Zr$_2$VRu$_3$Si$_3$ (#38), +2.4% (001) biaxial strain by GGA-PBEsol -> magnetization M 0.1 μB per atom